DFT results

MgZnSi2P4 [No. 4] / PBE / average distance from P to its 2 nearest neighbors: 2.270 Å